Computed values

PBEsol gives a PdF2-type magnesium difluoride(001) slab (10.0 Å slab) (remark: doubtful: it includes the strain energy of another functional's geometry) a surface formation energy of 0.85 J/m².